Calculations on the band of the Hf-O stretch of O bonded to C and Hf (mixed with the O-C stretch of CH3 bonded to O; 2 modes per cell) at the reacting site before the step O-Hf(OMe)3* + H2S → O-Hf(OMe)2(SH)* + MeOH (earlier: Hf(OMe)4 monomer binds at O-H and loses OMe as MeOH) on (101)-oriented alpha-cristobalite SiO2 with 4.9 Q3 Si-OH surface sites per nm² (cell covering 1.6 square nanometres) with r2SCAN+rVV10 (remark: not checked against measurements; less sure, as it couples to atoms that were held) yield an IIR per cell (E ⊥ surface) of 32 km/mol.